Calculated properties

| formula | symmetry | method | result |
|---|---|---|---|
| Ba6Pd2Ga | Fmmm, orthorhombic | r2SCAN+rVV10 | product of resistivity and electron mean free path along the least favourable axis 53.9 ×10⁻¹⁶ Ω m²; transport spin polarization P_t 0.0 % |
| KZnMoF6 | Imma, orthorhombic | r2SCAN+U | magnetic moment 0.0 μB per atom |
| RaBi2Nb2O9 | Fmm2, orthorhombic | DFT-r2SCAN | theoretical lowest direct bandgap including spin-orbit interaction 2.96 eV |
| YRhSi2 | R-3m, rhombohedral | DFT-r2SCAN | d_NN(Rh–Si) 2.42 angstrom; d_NN(Y–Si) 2.96 angstrom |
| Ba2Pd4AgSb3 | P-4m2, tetragonal | DFT-r2SCAN | volume 24 Å^3/atom |
| Ca3Pd4Bi2As2 | P-3m1 | DFT-r2SCAN | d_NN(Pd–As) 2.65 angstrom; d_NN(Pd–Bi) 2.76 angstrom; d_NN(Ca–Pd) 2.98 angstrom |
| RbLiSnS2 | C2/m | r2SCAN+rVV10 | d_NN(Li–S) 2.37 angstrom; d_NN(Sn–S) 2.52 angstrom; d_NN(Rb–S) 3.31 angstrom |
| V15Pt | Pm-3m, cubic | DFT-r2SCAN | partial DOS of V 3d states at E_F per eV and V atom 1.17; partial DOS of Pt 5d states at E_F per eV and Pt atom 0.23 |
| C18H12CuN2O2 | P21/c | r2SCAN+rVV10 | electron effective mass at 7° from [10−1] 20 mₑ; effective mass of electrons along the crystallographic b axis 28 mₑ; electron effective mass at 19° from [101] 35 mₑ |
| TiPd4Pt | Cmmm, orthorhombic | DFT-r2SCAN | hyperbolic window width 0.00 eV; mean interband ε″ (800–2500 nm) 45 |
| RbCe2SbS8 | Cm, monoclinic | r2SCAN+rVV10 | electron occupation of the 4p subshell per rubidium atom 6.0; mean energy of the filled rubidium 4p states measured from the valence band edge -9.64 eV; electron occupation of the 5d subshell per cerium atom 2.2; electron occupation of the 4f subshell per cerium atom 1.0; mean energy of the filled cerium 4f states measured from the valence band edge -0.74 eV; electron occupation of the 5s subshell per antimony atom 1.8 |
| Co3NbO8 | Cc | r2SCAN+U | m_h at 12° to the (100) plane normal 3.2 mₑ; m_h at 12° to [001] 4.9 mₑ; m*_h,b 9.2 mₑ |